Computed values

Nb3VTe8 (P-6m2, no. 187); DFT (PBEsol); net spin moment 0.08 Bohr magnetons per atom
VCo5Ga6 (Immm, no. 71), (010) in-plane biaxial strain of +2%; DFT (PBEsol); net spin moment 0.25 Bohr magnetons per atom
U2RhMg8 (P4/mmm, no. 123); r2SCAN meta-GGA; net spin moment 0.65 Bohr magnetons per atom
TaWV2S8 (Pmm2, no. 25), FM; HSE06+D3(BJ); net spin moment 0.24 Bohr magnetons per atom
TiCo2P2 (I4/mmm, no. 139); DFT (PBEsol); net spin moment 0.16 Bohr magnetons per atom
RhMnNi2Se8 (C2/m, no. 12), at 4 GPa; vdW-DF2 (remark: not the ground state); net spin moment 0.20 Bohr magnetons per atom
UFeGa (P-62m, no. 189), +2.4% [0001] uniaxial strain, lateral dimensions fixed; DFT (PBEsol); net spin moment 0.23 Bohr magnetons per atom
VSe (P63/mmc, no. 194), +1.6% strain applied along the [1-100] axis; TM (remark: not the ground state); net spin moment 1.38 Bohr magnetons per atom
FeTa2O6 (P42/mnm); DFT (PBEsol); net spin moment 0.44 Bohr magnetons per atom
TiVCr2N4 (Pmm2, no. 25), at 4.5 GPa; r2SCAN meta-GGA; net spin moment 0.87 Bohr magnetons per atom
Mn2IrCo2PtAl2 (P-4m2, no. 115); r2SCAN meta-GGA; net spin moment 1.15 Bohr magnetons per atom
Fe2Ni9Cu (P4/mmm, no. 123); mTASK; net spin moment 1.07 Bohr magnetons per atom
Mn2ZnGa (P4/mmm, no. 123); MS-B86bl; net spin moment 1.39 Bohr magnetons per atom
BaTaIrO6 (P312, no. 149); HSE06 hybrid DFT; net spin moment 0.22 Bohr magnetons per atom
NbMnPt4Al2 (P4/mmm, no. 123), keeping the CrMnPt4Al2 lattice; DFT (PBEsol); net spin moment 0.00 Bohr magnetons per atom
Ti3Co13 (P-6m2, no. 187), at 8 GPa; DFT (PBEsol); net spin moment 0.85 Bohr magnetons per atom
HfFe4Zn2Ge (P4/mmm, no. 123); PBEsol+SOC; net spin moment 0.69 Bohr magnetons per atom
C6H18Cr2N12 (R-3, no. 148), +1.6% [1-100] uniaxial strain, lateral dimensions fixed; r2SCAN0; net spin moment 0.16 Bohr magnetons per atom
MnFePtCo (Imm2, no. 44), -3.6% [100] uniaxial strain, lateral dimensions fixed; DFT (PBEsol); net spin moment 0.00 Bohr magnetons per atom
NiAu2 (C2/m, no. 12), at 16 GPa; WC; net spin moment 0.08 Bohr magnetons per atom
UGa3 (P4/mmm); DFT (PBEsol) (remark: not the ground state); net spin moment 0.00 Bohr magnetons per atom
ReOF4 (C2/c, no. 15); DFT (PBEsol); net spin moment 0.17 Bohr magnetons per atom
Au2Co2TeO6 (C2/m, no. 12), (010) in-plane biaxial strain of +1.5%; optB86b-vdW+SOC; net spin moment 0.54 Bohr magnetons per atom
PtCo5Al6 (Cmmm, no. 65); r2SCAN meta-GGA; net spin moment 0.20 Bohr magnetons per atom
HfFe6Ir (P4/mmm, no. 123); DFT (PBEsol); net spin moment 1.71 Bohr magnetons per atom
β-CrPO4, alternating spin-up and spin-down (001) planes; WC; net spin moment 0.00 Bohr magnetons per atom
Fe6CoMn2Ni3 (P4mm); r2SCAN meta-GGA; net spin moment 2.14 Bohr magnetons per atom
BaOsPtO6 (P-31c, no. 163); DFT (PBEsol); net spin moment 0.22 Bohr magnetons per atom
Mn2GeSn (P4/mmm, no. 123), keeping the Mn2GeAl lattice; r2SCAN meta-GGA; net spin moment 1.07 Bohr magnetons per atom
CdCr2GeO6 (R3, no. 146), keeping the CdCr2SnO6 lattice; DFT (PBEsol); net spin moment 0.60 Bohr magnetons per atom
LiTi3O6 (Cm, no. 8); AM05; net spin moment 0.08 Bohr magnetons per atom
C4H12Br4FeAs (F-43m); LDA+U; net spin moment 0.23 Bohr magnetons per atom